[r²SCAN] Si [Fd-3m], Be replacing Si at the 90° Lomer dislocation, Burgers vector 1/2⟨110⟩, line along ⟨110⟩, glide plane (001), core structure: 5/7 ring, one defect per 15.4 Å of line (remark: the crystal between the cell's cores is strongly sheared): distance between Be and its closest neighboring atom at the core, charge -2 = 2.28 Å, Löwdin charge on Be at the dislocation core in charge state -2 = 1.33 e, lowest-energy site to core center distance (q = -2) = 3.1 Å, excess Voronoi volume of its most stable site in the clean dislocation core, for charge state -2 = 20.7 %